Task: estimate the r²SCAN result for Mg12ZnGa3 intermetallic in P4/mmm.
Answer: imaginary part of the interband dielectric function at 3 eV 7.1 and imaginary part of the interband dielectric function at 5 eV 1.2

Task: estimate the r²SCAN result for hafnium ruthenium germanide (HfRuGe) in P-62m.
Answer: imaginary part of the interband dielectric function at 0.5 eV 16, imaginary part of the interband dielectric function at 0.75 eV 26, imaginary part of the interband dielectric function at 1 eV 22, imaginary part of the interband dielectric function at 1.25 eV 17, imaginary part of the interband dielectric function at 1.5 eV 18 and imaginary part of the interband dielectric function at 2 eV 21

Task: estimate the r²SCAN result for zirconium nickel phosphide (Zr3Ni7P4) in C2/m.
Answer: imaginary part of the interband dielectric function at 0.5 eV 52, imaginary part of the interband dielectric function at 0.75 eV 34, imaginary part of the interband dielectric function at 1 eV 28, imaginary part of the interband dielectric function at 1.25 eV 29, imaginary part of the interband dielectric function at 1.5 eV 24 and imaginary part of the interband dielectric function at 2 eV 21

Q: What does r²SCAN give for Pd5PtIn6 intermetallic in Cmmm?
A: The imaginary part of the interband dielectric function at 3 eV is 9.0 and the imaginary part of the interband dielectric function at 5 eV is 7.1.

Task: estimate the r²SCAN result for Sc4HfGa5 intermetallic in P4/mmm.
Answer: imaginary part of the interband dielectric function at 0.5 eV 37, imaginary part of the interband dielectric function at 0.75 eV 29, imaginary part of the interband dielectric function at 1 eV 32, imaginary part of the interband dielectric function at 1.25 eV 22, imaginary part of the interband dielectric function at 1.5 eV 17 and imaginary part of the interband dielectric function at 2 eV 17

Task: estimate the r²SCAN result for NiRh4Zn5 intermetallic in P4/mmm.
Answer: imaginary part of the interband dielectric function at 0.5 eV 65, imaginary part of the interband dielectric function at 0.75 eV 27, imaginary part of the interband dielectric function at 1 eV 18, imaginary part of the interband dielectric function at 1.25 eV 15, imaginary part of the interband dielectric function at 1.5 eV 13 and imaginary part of the interband dielectric function at 2 eV 14

Q: What does r²SCAN give for Au3Bi intermetallic in Pmmn?
A: The imaginary part of the interband dielectric function at 3 eV is 14 and the imaginary part of the interband dielectric function at 5 eV is 5.5.

Q: What does r²SCAN give for Y2Pd2Ag intermetallic in P4/mbm?
A: The imaginary part of the interband dielectric function at 3 eV is 9.9 and the imaginary part of the interband dielectric function at 5 eV is 5.7.